Task: estimate the MACE-MPA-0 (machine-learned potential) result for SnGeSeTe [R3m].
Answer: formation energy per atom -0.27 eV/atom

Q: What does HSE06 give for Ta₂CuSb₃ [P4̄m2, No. 115] (remark: doubtful: it includes the strain energy of another functional's geometry)?
A: The formation energy per atom is -0.14 eV/atom.

Task: estimate the BLYP result for Pd₅Co [P6̄2m, No. 189] (spin spiral, turn angle 120°).
Answer: magnetization M 0.00 Bohr magnetons per atom

In experiments on Co2Nb (MgCu2 type, Fd-3m), the band gap is 0 eV (a metal, no gap).
Q: What does PBEsol give for Co₂Nb [C2/m, No. 12]?
A: The calculated VBM–CBM gap is 0.00 eV.

Task: estimate the SCAN result for Sn₂Pb₃MgSe₆ [P3m1, No. 156].
Answer: calculated VBM–CBM gap 0.18 eV

Q: What does r²SCANh give for SnCoAg₂S₄ [I4̄, No. 82] (remark: doubtful)?
A: The calculated VBM–CBM gap is 1.55 eV.

Task: estimate the HSE06 result for InZr₄Li [Cmmm, No. 65] (remark: without LO-TO splitting).
Answer: highest phonon wavenumber at q = 0 (without LO–TO splitting) 350 1/cm

Q: What does HSEsol+SOC give for MoTiSnS₆ [P3m1, No. 156]?
A: The electronic density of states near the Fermi level (within about 0.2 eV) is 0.143 states/eV per atom.